Computed values

With r2SCAN+rVV10, we obtain for monoclinic (P21/c) HfO2 with Sm on 6.25% of the cation sites and compensating vacancies on 1.56% of the O sites (stress-free, one quasi-random Hf30Sm2O63 cell) an effective coordination number of Sm of 6.8, an average length of bonds to Sm of 2.310 angstrom, an effective coordination number of Hf of 6.6, an average length of bonds to Hf of 2.124 angstrom, an effective coordination number of O of 3.4 and an average length of bonds to O of 2.131 angstrom. With r2SCAN+rVV10, we obtain for samarium-doped ZrO2, monoclinic P21/c polymorph, 18.8% cation-site substitution, 4.69% of O sites vacant as compensation (stress-free, one quasi-random Zr26Sm6O61 cell) an effective coordination number of Sm of 6.6, an average length of bonds to Sm of 2.338 angstrom, an effective coordination number of Zr of 6.4, an average length of bonds to Zr of 2.134 angstrom, an effective coordination number of O of 3.3 and an average length of bonds to O of 2.157 angstrom.